DFT results

* 8H-SiC [P63mc]: PET-OMAD-S (machine-learned potential) formation energy -0.27 eV per atom; vs experiment: SiC (cubic, beta, F-43m): formation enthalpy = -65.3 kJ/mol (298.15 K)
* Co4Ti3Al [Im-3m]: MACE-MPA-0 (machine-learned potential) lowest optical phonon at the zone centre (negative if imaginary) 124.9 cm⁻¹
* NaLiTaNbO6 [R3], +1% uniaxial strain along [1-100], other dimensions held: RPBE computed band gap 3.11 eV
* HfAu [Pm-3m]: AM05 volume 18.8 Å³ per atom
* Mg2InAl3O8 [R-3m]: SevenNet-l3i5 (machine-learned potential) volume 10.6 Å³ per atom
* Fe2As [P4/nmm], spins alternating (100) planes: PBEsol density 8.477 g/cm³, mean distance to the nearest neighbour 2.327 Å
* InGaO3 [R-3], -1.2% biaxial strain in the (0001) plane: PET-MAD-S 1.6 (machine-learned potential) energy relative to the unstrained cell 4.081 meV/atom, mean in-plane stress, positive in tension -4.967 GPa
* Cd2SeS [Pmn21], +1.5% biaxial strain in the (001) plane: r2SCAN hole mass (harmonic mean over directions) 0.325 m_e, energy relative to the unstrained cell 1.611 meV/atom, mean in-plane stress, positive in tension 0.632 GPa
* PdCo3Si4 [R3]: GFN1-xTB (tight binding) bulk modulus 163 GPa
* AuSn2Sb2 [P-3m1], at 2 GPa: PBE (remark: doubtful) lattice constant c 25.89 Å
* Ti2Pt2SiGe [P-4m2], -0.8% biaxial strain in the (001) plane: PBE (remark: doubtful) electron effective mass 0.51 electron masses
* SrCaPb2O6 [P4/mmm]: PBEsol density 7.116 g/cm³, mean distance to the nearest neighbour 2.272 Å, lattice constant a 4.207 Å, lattice constant c 8.413 Å, mean distance from the Pb site to its 6 nearest neighbours 2.104 Å